DFT results

compound, symmetry, system, theory, remark, result
diamond-cubic Ge, "Fd-3m, #227", "substitutional S impurity paired with a substitutional Bi impurity (S_Ge–Bi_Ge), in its lowest form at each charge", r2SCAN meta-GGA, -, "lowest eigenvalue of the elastic dipole tensor in charge state -1, with the Fermi level at the VBM (positive for lattice expansion) 3.0 eV; middle of the three eigenvalues of the elastic dipole P, charge state q = -1, Fermi level pinned at the VBM, P > 0 for expansion 5.7 eV; highest elastic dipole principal value for the defect with charge -1, Fermi level at the top of the valence band (expansion positive) 14.5 eV"
α-quartz GeO₂, -, "Fe in an interstitial position (Feᵢ), in the lowest form on its migration path", r2SCAN meta-GGA, the supercell may bias an open shell's anisotropy; not checked against measurements, "lowest eigenvalue of the elastic dipole tensor in charge state +3, with the Fermi level at the VBM (positive for lattice expansion) -4.2 eV; middle of the three eigenvalues of the elastic dipole P, charge state q = +3, Fermi level pinned at the VBM, P > 0 for expansion -0.1 eV; highest elastic dipole principal value for the defect with charge +3, Fermi level at the top of the valence band (expansion positive) 2.0 eV"
rock-salt MgO, -, "Na-for-Mg substitution paired with a Na-for-Mg substitution (Na_Mg–Na_Mg), in its lowest form at each charge", HSE06 hybrid DFT, the pair may not be bound; not checked against measurements, "lowest eigenvalue of the elastic dipole tensor in charge state -2, with the Fermi level at the VBM (positive for lattice expansion) 12.5 eV; middle of the three eigenvalues of the elastic dipole P, charge state q = -2, Fermi level pinned at the VBM, P > 0 for expansion 13.1 eV; highest elastic dipole principal value for the defect with charge -2, Fermi level at the top of the valence band (expansion positive) 14.5 eV"
4H-SiC, "P6₃mc, #186", "interstitial C paired with a Ga-for-Si substitution (Cᵢ–Ga_Si), in its lowest form at each charge", DD-r2SCAN, not checked against measurements, "lowest eigenvalue of the elastic dipole tensor in charge state +1, with the Fermi level at the VBM (positive for lattice expansion) 15.8 eV; middle of the three eigenvalues of the elastic dipole P, charge state q = +1, Fermi level pinned at the VBM, P > 0 for expansion 19.5 eV; highest elastic dipole principal value for the defect with charge +1, Fermi level at the top of the valence band (expansion positive) 29.6 eV"
cubic diamond (C), -, "substitutional N impurity paired with a substitutional Be impurity (N_C–Be_C), in its lowest form at each charge", r2SCAN meta-GGA, -, "lowest eigenvalue of the elastic dipole tensor in charge state +1, with the Fermi level at the VBM (positive for lattice expansion) 7.9 eV; middle of the three eigenvalues of the elastic dipole P, charge state q = +1, Fermi level pinned at the VBM, P > 0 for expansion 7.9 eV; highest elastic dipole principal value for the defect with charge +1, Fermi level at the top of the valence band (expansion positive) 14.8 eV"
HfZrO4, Pc, "Sc on Hf's site next to Y on Zr's site, an ordered alloy, in its lowest form at each charge", HSE06 hybrid DFT, not checked against measurements, "P_min (q = 0), lowest principal value of the elastic dipole tensor P_ij (P > 0 for expansion) 7.6 eV; median of the three elastic dipole tensor eigenvalues for the defect with charge 0 (positive when the crystal tends to expand) 17.2 eV; largest principal value of the elastic dipole tensor in charge state 0 (positive for lattice expansion) 20.0 eV"
ZnTe, F-43m, "Cl on Te's site, in its lowest form at each charge", DD-r2SCAN, not checked against measurements, "lowest eigenvalue of the elastic dipole tensor in charge state +1, with the Fermi level at the VBM (positive for lattice expansion) -0.3 eV; middle of the three eigenvalues of the elastic dipole P, charge state q = +1, Fermi level pinned at the VBM, P > 0 for expansion -0.3 eV; highest elastic dipole principal value for the defect with charge +1, Fermi level at the top of the valence band (expansion positive) 2.4 eV"
monoclinic HfO₂, -, "C-for-O substitution paired with a Ba-for-Hf substitution (C_O–Ba_Hf), in its lowest form at each charge", DD-r2SCAN, not checked against measurements, "lowest eigenvalue of the elastic dipole tensor in charge state +2, with the Fermi level at the VBM (positive for lattice expansion) 14.6 eV; middle of the three eigenvalues of the elastic dipole P, charge state q = +2, Fermi level pinned at the VBM, P > 0 for expansion 24.2 eV; highest elastic dipole principal value for the defect with charge +2, Fermi level at the top of the valence band (expansion positive) 35.5 eV"
low quartz (SiO₂), -, "Na in an interstitial position paired with a S-for-O substitution (Naᵢ–S_O), in its lowest form at each charge", HSE06 hybrid DFT, the supercell may bias an open shell's anisotropy; not checked against measurements, "P_min (q = 0), lowest principal value of the elastic dipole tensor P_ij (P > 0 for expansion) -0.2 eV; median of the three elastic dipole tensor eigenvalues for the defect with charge 0 (positive when the crystal tends to expand) 9.2 eV; largest principal value of the elastic dipole tensor in charge state 0 (positive for lattice expansion) 14.7 eV"
α-Al2O3, R-3c, "La on Al's site next to interstitial Cu, in its lowest form at each charge", DD-r2SCAN, not checked against measurements, "lowest eigenvalue of the elastic dipole tensor in charge state +1, with the Fermi level at the VBM (positive for lattice expansion) 47.3 eV; middle of the three eigenvalues of the elastic dipole P, charge state q = +1, Fermi level pinned at the VBM, P > 0 for expansion 49.0 eV; highest elastic dipole principal value for the defect with charge +1, Fermi level at the top of the valence band (expansion positive) 49.0 eV"
bixbyite Y₂O₃, -, "N-for-O substitution paired with a Hf-for-Y substitution (N_O–Hf_Y), in its lowest form at each charge", DD-r2SCAN, "the supercell may bias an open shell's anisotropy; unreliable, as a carrier is only weakly bound; not checked against measurements", "lowest eigenvalue of the elastic dipole tensor in charge state -1, with the Fermi level at the VBM (positive for lattice expansion) -3.9 eV; middle of the three eigenvalues of the elastic dipole P, charge state q = -1, Fermi level pinned at the VBM, P > 0 for expansion -1.8 eV; highest elastic dipole principal value for the defect with charge -1, Fermi level at the top of the valence band (expansion positive) -0.7 eV"
monoclinic ZrO₂, -, "Ge-for-Zr substitution paired with a Ga-for-Zr substitution (Ge_Zr–Ga_Zr), in its lowest form at each charge", DD-r2SCAN, not checked against measurements, "lowest eigenvalue of the elastic dipole tensor in charge state -1, with the Fermi level at the VBM (positive for lattice expansion) -19.8 eV; middle of the three eigenvalues of the elastic dipole P, charge state q = -1, Fermi level pinned at the VBM, P > 0 for expansion -6.5 eV; highest elastic dipole principal value for the defect with charge -1, Fermi level at the top of the valence band (expansion positive) 1.2 eV"
diamond cubic Si, "Fd-3m, #227", "substitutional Ga impurity paired with a substitutional Au impurity (Ga_Si–Au_Si), in its lowest form at each charge", HSE06 hybrid DFT, the spin is unsure, "P_min (q = 0), lowest principal value of the elastic dipole tensor P_ij (P > 0 for expansion) -1.6 eV; median of the three elastic dipole tensor eigenvalues for the defect with charge 0 (positive when the crystal tends to expand) 7.7 eV; largest principal value of the elastic dipole tensor in charge state 0 (positive for lattice expansion) 7.7 eV"
wurtzite AlN, -, "Y-for-Al substitution paired with a Hf-for-Al substitution (Y_Al–Hf_Al), in its lowest form at each charge", DD-r2SCAN, not checked against measurements, "lowest eigenvalue of the elastic dipole tensor in charge state -1, with the Fermi level at the VBM (positive for lattice expansion) 16.6 eV; middle of the three eigenvalues of the elastic dipole P, charge state q = -1, Fermi level pinned at the VBM, P > 0 for expansion 40.5 eV; highest elastic dipole principal value for the defect with charge -1, Fermi level at the top of the valence band (expansion positive) 40.7 eV"
B4 ZnO, -, "Na-for-Zn substitution paired with an Al-for-Zn substitution (Na_Zn–Al_Zn), in its lowest form at each charge", DD-r2SCAN, not checked against measurements, "P_min (q = 0), lowest principal value of the elastic dipole tensor P_ij (P > 0 for expansion) 0.0 eV; median of the three elastic dipole tensor eigenvalues for the defect with charge 0 (positive when the crystal tends to expand) 1.0 eV; largest principal value of the elastic dipole tensor in charge state 0 (positive for lattice expansion) 2.4 eV"
β-Ga2O3, C2/m, "Hf on Ga's site next to Zn on Ga's site, in its lowest form at each charge", DD-r2SCAN, the supercell may bias an open shell's anisotropy; not checked against measurements, "lowest eigenvalue of the elastic dipole tensor in charge state +1, with the Fermi level at the VBM (positive for lattice expansion) 12.3 eV; middle of the three eigenvalues of the elastic dipole P, charge state q = +1, Fermi level pinned at the VBM, P > 0 for expansion 15.2 eV; highest elastic dipole principal value for the defect with charge +1, Fermi level at the top of the valence band (expansion positive) 15.7 eV"